formula & symmetry & system & functional & remark & result \\
\hline
ordered Hf$_{0.5}$Zr$_{0.5}$Cr$_2$ & F-43m & vanadium-for-Cr substitution, 1 in 16 & HSE06 hybrid DFT & - & mean density of states in a window of roughly ±0.4 eV centred on E$_F$ 0.535 states/eV per atom \\
barium iron silicide BaFeSi$_3$ & I4mm & (100) facet, 12.7 Å film & DFT (PBEsol) & doubtful & theoretical energy band gap 0.00 eV \\
Ti$_4$BN$_2$ & Cmcm & C-for-N substitution (CN), 1 in 12 & PET-OMAD-S (machine-learned potential) & - & substitutional energy 2.26 eV \\
zirconium nickel silicide ZrNi$_2$Si$_2$ & I4/mmm & Hf-for-Zr substitution (HfZr), 1 in 5 & r2SCAN meta-GGA & - & mean density of states in a window of roughly ±0.4 eV centred on E$_F$ 0.573 states/eV per atom \\